Calculated properties

glassy Ge$_6$Sb$_{45}$Se$_{49}$ | r²SCAN+rVV10 (remark: a learned potential made the glass) | c$_v$ (harmonic, 100 K): 0.196 kJ/(kg K) | c$_v$ (harmonic, 150 K): 0.224 kJ/(kg K) | c$_v$ (harmonic, 200 K): 0.236 kJ/(kg K) | c$_v$ (harmonic, 250 K): 0.243 kJ/(kg K) | c$_v$ (harmonic, 300 K): 0.246 kJ/(kg K) | c$_v$ (harmonic, 400 K): 0.250 kJ/(kg K)
amorphous Ge18Si17Se65 | r²SCAN+D3 (remark: a learned potential made the glass) | computed E$_{gap}$ (excl. tail states): 1.919 eV